First-principles data

compound & symmetry & case & method & remark & result \\
\hline
2H-MoS2 & P6_3/mmc & Ti_Mo-O_S, 2H polytype, at the measured lattice, charge -2, Cs symmetry, local vibrational mode: the 3rd highest of 3, mostly of atoms other than the defect's O, in a phonon gap & HSE & its lab check passed, but had no case like this & ω_harm 265 1/cm \\
amorphous In-Ga-Zn oxide (In:Ga:Zn = 3:2:1) & - & O atom (bonded to 2 In and 1 Zn; to 2 In, 1 Ga and 1 Zn without the defect; 2.78 Å from the defect) at interstitial H (charge -1; as H on metal; nearest metals Ga at 1.7 Å, Zn at 1.7 Å, Ga at 2.4 Å, In at 2.9 Å and In at 2.9 Å) & HSE06 on r2SCAN geometries & such values missed their lab check; a learned potential made the glass; usually not the lowest form at this charge & ¹⁷O NMR quadrupolar coupling parameter C_Q 3.95 MHz \\
amorphous phase of In-Ga-Zn-O with 5:1:6 cation stoichiometry & - & In atom (bonded to 5 O; 2.83 Å from the defect) at an O vacancy holding one H (charge +1; as H on metal; the missing O was bonded to 3 In and 1 Zn; nearest metals Zn at 2.0 Å, In at 2.3 Å, In at 2.4 Å, In at 2.8 Å and In at 2.8 Å) & r²SCAN & such values missed their lab check, which had only other elements; a learned potential made the glass; the sign means little, as η is near 1 & ¹¹⁵In nuclear quadrupole coupling constant (C_Q) -191 MHz; electric field gradient asymmetry parameter 0.99 \\
amorphous In-Zn-O with In:Zn = 1:5 & - & O atom (bonded to 4 Zn at 1.95 to 2.11 Å), defect-free, melt-quenched sample 5 & LAK on r2SCAN geometries & such values missed their lab check; a learned potential made the glass & ¹⁷O NMR quadrupolar coupling parameter C_Q 3.30 MHz \\